Simulation summary

PET-OMAD-S (machine-learned potential) run on ordered Sc0.5Al0.5N [P3m1, #156], +3% biaxial strain in the (0001) plane, other dimensions held finished: strain energy = 25.09 meV per atom, average in-plane stress (σ_xx + σ_yy)/2 (tensile > 0) = 10.16 GPa
DFT (PBEsol) run on Ni2Cu [I4/mmm, #139], +1% biaxial strain in the (001) plane finished: cell length a = 2.493 Å, c-axis length = 10.37 Å, density ρ = 9.320 g/cm^3, mean nearest-neighbour (NN) spacing = 2.443 Å, shortest Ni–neighbor distance in the first coordination shell = 2.418 Å, first-shell Ni bond distance (max.) = 2.495 Å
r2SCANh run on SrTiO3 [R3m, #160], +2.25% biaxial strain in the (11-20) plane, other dimensions held (remark: doubtful: the cells may differ in a second way, such as a distortion that only some of them made, so their differences needn't come from the stated change) finished: computed electronic band gap = 3.51 eV; vs lab value: unstrained SrTiO3 (perovskite, Pm-3m): band gap = 3.25 eV (indirect)
r2SCAN meta-GGA run on hcp Zr, -2.4% biaxial strain in the (0001) plane finished: electronic DOS in a window of about ±0.2 eV centered on the Fermi energy = 0.868 states/eV per atom, average v_F = 3.670 10⁵ m/s, average in-plane stress (σ_xx + σ_yy)/2 (tensile > 0) = -4.124 GPa
mBJ run on SrTi2SnO6 [P4/mmm], at 3 GPa finished: computed electronic band gap = 1.81 eV
r2SCAN meta-GGA run on Sr2CrN3 [P-1, #2], at 3 GPa finished: first-shell N bond distance (max.) = 1.873 Å, volume change = -2.910 %
GFN1-xTB (tight binding) run on Ti2VC3 [Immm, #71], -1% biaxial strain in the (100) plane finished: strain energy = 2.798 meV per atom, average in-plane stress (σ_xx + σ_yy)/2 (tensile > 0) = -4.726 GPa
DFT (PBE) run on In2Ga2AlSb5 [Imm2], -3% biaxial strain in the (001) plane finished: first-shell Al bond distance (max.) = 2.679 Å, (001) out-of-plane strain = 2.793 %
DFT (PBE) run on ordered Ge0.375Si0.625 [Cmm2, #35], at 6 GPa finished: first-shell Ge bond distance (max.) = 2.411 Å, volume change = -6.386 %
DFT (PBE) run on BaMoP2O8 [P-3m1, #164] finished: magnetic moment per atom = 0.17 μB per atom
PET-OMAD-S (machine-learned potential) run on Li2Ba2Cd3Sn3 [Cm, #8] finished: frequency of the lowest Γ-point optical mode (negative values denote imaginary frequencies) = 47.27 cm⁻¹
r2SCAN+D3(BJ) run on AlBNAs [P-6m2], on the lattice of AlBNP (remark: doubtful; without LO-TO splitting) finished: top zone-centre optical mode = 1060 cm⁻¹